DFT results

At the HSE06 on r²SCAN geometries level, an O atom (bonded to 2 In and 2 Zn; 2.73 Å from the defect) at an O vacancy (charge +2; the missing O was bonded to 1 In, 1 Ga and 1 Zn; nearest metals Zn at 1.7 Å, In at 2.3 Å, Ga at 2.3 Å, Ga at 3.3 Å and Zn at 3.5 Å) in low-density non-crystalline InGaZnO$_{4}$ (mass density 4.75 g/cm³) (remark: such values missed their lab check; a learned potential made the glass) shows a quadrupole coupling C_Q of ¹⁷O of 2.94 MHz.
According to PBEsol ΔSCF on r²SCAN+rVV10 geometries, a surface O atom (bonded to Si, and to Si of the adsorbate; 0.4 Å below the adsorbate-free surface's top heavy atom) beside the adsorbed product of the step O-H* + Si(nPr)Cl3 → O-SiCl3* + C3H8 on amorphous SiO$_{2}$ with a surface OH density of 4.1 nm⁻² (adsorbed at a surface density of 0.69 × 10¹⁴ per cm²) (remark: its lab check passed, but had no case like this; one small patch, and a learned potential made the glass; the surface is metastable, as it has a lower form; the product may have lower forms) has a core-level O 1s binding energy (from the vacuum level of the adsorbate-free surface, calibrated to one measured line) of 538.51 eV and a core-level O 1s binding-energy shift (relative to the substrate's own line) of 0.35 eV.